Calculated properties

| crystal | symmetry | case | method | remark | result |
|---|---|---|---|---|---|
| Mo (110), bare | - | reaction MoO2Cl2 → MoO2Cl* + Cl* at a full inhibitor layer of methoxytrimethylsilane (bound by SiMe3(OMe) → SiC4H11O* + ½ H2; 2.6 per nm²), less one molecule per cell,, lateral cell area: 1.54 nm² | rev-vdW-DF2//r2SCAN+rVV10 | not checked against measurements | reaction energy (from the separated reactants to the adsorbed products) -4.99 eV |
| amorphous HfO2 surface with 6.7 OH groups per nm² on which MoF6 has dissociated into adsorbed MoF5 and F (one O atom moves from the surface to Mo as the product relaxes) | - | reaction MoOF5* + H2 → MoHF5(OH)*, 1.19 nm² supercell, gas pressure 10 Pa | transition-state theory on optB88-vdW//r2SCAN+rVV10 | not checked against measurements; one patch of a glass that a learned potential made; the precursor's own reaction is doubtful; the product can fall back, so it assumes a further step that takes 1 s; with estimated vibrations | log10 of the net rate per site in s⁻¹, ignoring competing reactions (150 °C) -24.0; log10 of the net rate per site in s⁻¹, ignoring competing reactions (250 °C) -21.3; log10 of the net rate per site in s⁻¹, ignoring competing reactions (350 °C) -19.5; log10 of the net rate per site in s⁻¹, ignoring competing reactions (450 °C) -18.2 |
| gas-phase dissociative electron attachment e⁻ + ZnHMe → ZnMe + H⁻ | - | - | B2GP-PLYP-D3(BJ)//ωB97X-D3(BJ) | not checked against measurements | thermochemical threshold energy at 0 K 2.77 eV |
| amorphous Ga-Zn mixed oxide with a molar Ga-to-Zn ratio of 5:1 | - | H atom (neighbours Ga at 1.59 Å (which has 3 O), Ga at 1.98 Å (3 O); nearest O at 2.44 and 2.67 Å) at an O vacancy holding one H (charge 0; as H on metal; the missing O was bonded to 3 Ga and 1 Zn; nearest metals Ga at 1.6 Å, Ga at 1.9 Å, Ga at 2.3 Å, Zn at 2.7 Å and Ga at 3.4 Å) | HSE06 on r2SCAN geometries | a learned potential made the glass; this form is never the stable one in HSE06 | net s spin on the atom (in its PAW sphere) 0.017 electrons |
| gas-phase dissociation BMe2(NCO) → BMe(NCO) + CH3 | - | - | r2SCAN-D4//ωB97X-D3(BJ) | not checked against measurements | bond dissociation energy at 0 K 4.01 eV |
| Co(SiCl3)(CO)2(g) dissociating to Co(CO)2(g) and SiCl3(g) | - | - | r2SCAN-D4//ωB97X-D3(BJ) | not checked against measurements; the double hybrid and the other functionals disagree; a ground state's spin is unsure | bond dissociation energy at 0 K 2.07 eV |
| M-phase (P21/c) Hf0.5Zr0.5O2 (010) film with 6 layers of metal ions and vacuum on both sides | - | Hf and Zr on alternating planes, each surface covered with 4 H2O per 27 Å² cell | r2SCAN+rVV10 | not checked against measurements; some molecules are loosely bound and turn easily; sensitive to the arrangement of H; the k-mesh can miss a band edge | electron affinity (from the bulk band edge, face with the higher vacuum level) 2.55 eV; electron affinity (from the bulk band edge, face with the lower vacuum level) 1.37 eV |
| Ru (0001), bare | - | H2O adsorbed on a full inhibitor layer of butylamine (bound by BuNH2 → C4H10N* + ½ H2; 2.5 per nm²), lateral cell area: 1.57 nm² | r2SCAN+rVV10 | - | shortest distance from the molecule's O to the surface's H 2.08 Å; net Bader charge of the adsorbed molecule -0.08 e |
| a-InGaZnO (In:Ga:Zn = 1:1:2) | - | In atom (bonded to 5 O; to 6 O without the defect; 3.36 Å from the defect) at interstitial H (charge -1; as H on metal; nearest metals Zn at 1.7 Å, Zn at 1.7 Å, Ga at 2.5 Å, Zn at 3.0 Å and Ga at 3.2 Å) | HSE06 on r2SCAN geometries | such values missed their lab check, which had only other elements; a learned potential made the glass; usually not the lowest form at this charge | quadrupole coupling C_Q of ¹¹⁵In 180 MHz |
| hydrogenated amorphous silicon carbonitride (SiCN:H) with 39% H (modelled as Si36N22C28H54) | - | reaction Si-H + HF → Si-F + H2 of one molecule with one Si-H bond, at one 1.5 Å bond picked for a low transition state, with the attacked Si bonded to 1 H, 2 N and 1 C, and the leaving H to 1 Si, in the product | r2SCAN+rVV10 | the glass is a bond-switching model | Bader charge of the attacked Si 3.08 e; Bader charge of the molecule's F -0.88 e |
| amorphous InGaZnO4 (cooled at 3 K/ps) | - | O atom (neighbours Ga at 1.90 Å (which has 4 O), Zn at 1.95 Å (4 O), In at 2.18 Å (5 O), In at 2.36 Å (6 O); 2.63 Å from the defect) at an O vacancy (charge 0; the missing O was bonded to 1 In, 1 Ga and 2 Zn; nearest metals Ga at 1.5 Å, Zn at 1.5 Å, In at 2.2 Å, Zn at 2.5 Å and Zn at 3.6 Å) | LAK on r2SCAN geometries | such values missed their lab check; a learned potential made the glass; the sign means little, as η is near 1 | quadrupole coupling C_Q of ¹⁷O 2.77 MHz; field-gradient asymmetry η 0.81 |
| W native oxide, modeled as a-WO3 with 4.1 OH/nm² | - | reaction O-H* + Ru(EtCp)2 → O-Ru(EtCp)* + EtCpH (Ru(EtCp)2 = bis(ethylcyclopentadienyl)ruthenium) at a full inhibitor layer of butylphosphonic acid (bound by BuPO3H2 + OH* → PC4H10O3* + H2O; 1.4 per nm²), lateral cell area: 1.46 nm² | HSE06-D3(BJ)//r2SCAN+rVV10 | not checked against measurements; from a constrained structure, not a true saddle; its electronic state is in doubt; one patch of a glass that a learned potential made | activation barrier (from the adsorbed state) 1.35 eV |
| clean 2×1-reconstructed Si(001) surface with one As impurity just beneath the reaction site | - | reaction SiH4(g) → SiH3* + H* (dissociative adsorption) at the two atoms of one dimer (bare Si and bare Si), 2.36 nm² slab cell | HSE06-D3(BJ)//r2SCAN+rVV10 | r2SCAN+rVV10 missed its lab check on barriers; its electronic state is in doubt | activation barrier (from the adsorbed state) 0.43 eV; transition-state energy (relative to the separated reactants) -0.06 eV; reverse barrier 2.04 eV; overall barrier (largest rise from any state to a later one) 0.43 eV |
| aqueous-phase complex formation equilibrium [Au(H2O)4]³⁺ + C2H4NO2⁻ ⇄ [Au(C2H5NO2)(OH)(H2O)2]²⁺ + H2O | - | ligand, in any protonation state: glycinate | LC-ωPBE-D3(BJ)/SMD//B3LYP-D4 with no outer waters | the same calculation in ωB97M-V/SMD missed its lab check; the method's mean absolute error on like measurements is 8.8 log units | log10 of the binding constant at 25 °C 43.1 |
| Cl substituting for Al at the (112)[1-10] symmetric tilt grain boundary in θ-CuAl2 | - | one solute atom per 0.83 nm² | r²SCAN | not checked against measurements; the fracture surfaces are metastable | Rice-Wang change in the work of separation per solute atom (negative if embrittling) (solute left where the cleavage finds it) -2.22 eV; change in the work of separation per area (solute left where the cleavage finds it) -0.43 J/m²; free-surface segregation energy from a substitutional site in bulk CuAl2 (negative if bound) (solute left where the cleavage finds it) -3.08 eV |
| Si(111), with one H on each top Si atom, after replacing 5.2 H per nm² by Cl | - | reaction H(surface) + 1/2 Cl2(g) → Cl(surface) + 1/2 H2(g), 1.15 nm² cell | r2SCAN+rVV10 | this method missed its lab check on metals | mean reaction energy (from zero up to this coverage) -1.80 eV |
| atomistic model 2 of the all-amorphous SiO2-on-InGaZnO4 stack | - | O atom (bonded to 1 H at 0.97 Å, 2 Ga at 1.87 to 2.27 Å and 1 Zn at 2.17 Å; bonded to the added H; 5.0 Å into the amorphous InGaZnO4 from the interface) at interstitial H (charge +1; 5.0 Å into the amorphous InGaZnO4 from the interface) in a stack | HSE06 ΔSCF | atoms' shifts narrowly missed their lab check; one small model of the interface; includes a wider rearrangement of the stack | core-level O 1s binding-energy shift (relative to the same atom without the defect) 1.74 eV |
| gaseous Co(SiCl3)(CO)2 | - | name: dicarbonyl(trichlorosilyl)cobalt | r2SCAN-D4//ωB97X-D3(BJ) | not checked against measurements | anion vertical detachment energy 3.45 eV |
| gaseous RuH2F | - | name: fluorodihydridoruthenium | PBE0-D3(BJ)//ωB97X-D3(BJ) | not checked against measurements; a species has a lower, rearranged form | vertical ionization energy 9.28 eV; adiabatic ionization energy (the cation is rearranged) 8.28 eV; vertical electron affinity 1.22 eV; adiabatic electron affinity 2.01 eV |
| alpha-quartz GeO2 | #152 | (F_{O} + V_{Ge}) complex, lowest-energy configuration for each charge state | HSE06 | not checked against measurements | change in formation energy at a hydrostatic volume change of -1.5% (charge -1, Fermi level at the valence band top) -49 meV; change in formation energy at a hydrostatic volume change of +1.5% (charge -1, Fermi level at the valence band top) 43 meV; change in formation energy at -2% biaxial strain in the (001) plane (charge -1, Fermi level at the valence band top) -228 meV; change in formation energy at +2% biaxial strain in the (001) plane (charge -1, Fermi level at the valence band top) 156 meV; change in formation energy at -1% strain under uniaxial stress along [100] in the most favourable orientation (charge -1, Fermi level at the valence band top) -113 meV; change in formation energy at +1% strain under uniaxial stress along [100] in the most favourable orientation (charge -1, Fermi level at the valence band top) -27 meV |
| tetragonal polymorph of Hf0.5Zr0.5O2 (P42/nmc) with germanium replacing 6.25% of the host cations | - | Hf15Zr15Ge2O64 SQS supercell, one configuration, matched to the polar phase's (001) plane at -2% biaxial strain, own lowest-energy orientation | r2SCAN+rVV10 | this method missed its lab check | energy relative to the polar Pca21 film 1.4 meV per formula unit |
| a-InGaZnO (In:Ga:Zn = 5:1:3) | - | O atom (bonded to 2 In, 1 Ga and 1 Zn; 2.43 Å from the defect) at an O vacancy holding one H (charge +1; as H on metal; the missing O was bonded to 1 Ga and 2 Zn; nearest metals Ga at 1.8 Å, Zn at 2.0 Å, Zn at 2.3 Å, Zn at 2.9 Å and Zn at 3.2 Å) | r²SCAN | such values missed their lab check; a learned potential made the glass | quadrupole coupling C_Q of ¹⁷O -2.91 MHz; field-gradient asymmetry η 0.24 |
| BF(OH2)(g) dissociating to BF(g) and H2O(g) | - | - | r2SCAN-D4//ωB97X-D3(BJ) | not checked against measurements; the neutral has a lower form | bond dissociation energy at 0 K 0.07 eV |
| the reaction cyclo[CH(SiH2)CHCHCHCH]* → cyclo[CH(SiH)CHCHCHCH]* + H* on Si-terminated CoSi2(111) | - | - | optB88-vdW//rev-vdW-DF2 | the same calculation in rev-vdW-DF2 missed its lab check | activation barrier from the adsorbed reactant 0.10 eV |